DFT results

Task: estimate the r²SCAN+rVV10//rev-vdW-DF2 result for solid Ti(C4H10Se)2Cl4 (C4H10Se has SMILES CC[Se]CC) (molecular solid, space group: P21/c, formula units per primitive cell: 4) (remark: the same calculation in rev-vdW-DF2 missed its lab check on differences between like compounds).
Answer: latent heat of sublimation at 298 K 131.9 kJ/mol